Simulation summary

reaction HCl* → Cl* + H* on Al/Cu-terminated θ-CuAl2(101) / harmonic transition-state theory on RPBE//rev-vdW-DF2 / log10 of the forward rate constant in s⁻¹ (200 °C) 10.8 / log10 of the forward rate constant in s⁻¹ (300 °C) 11.0 / log10 of the forward rate constant in s⁻¹ (400 °C) 11.1 / log10 of the backward rate constant in s⁻¹ (300 °C, per site at unit coverages) -0.2 / log10 of the reaction probability per collision from the gas (300 °C) -3.4
α-cristobalite SiO2(101) with 4.9 single silanols per nm², band of the symmetric C-H stretch of CH3 bonded to N (one mode per cell) at the reacting site before the step O-Hf(NEtMe)(OH)2* + H2O → O-Hf(OH)3* + HNEtMe (earlier: Hf(NEtMe)4 binds at O-H and loses NEtMe as HNEtMe, then H2O replaces the grafted group's NEtMe with OH, releasing HNEtMe (twice)), 1.6 nm² cell / PBEsol / mean length of the stretching bonds 1.111 Å